At the DFT (r2SCAN) level, Zn2SnSiN4 (Pmn21) shows a vibrational free energy at 50 K of 79 meV per atom, a vibrational free energy at 100 K of 78 meV per atom, a vibrational free energy at 200 K of 71 meV per atom, a vibrational free energy at 298 K of 57 meV per atom, a vibrational free energy at 600 K of -20 meV per atom and a vibrational free energy at 1000 K of -174 meV per atom.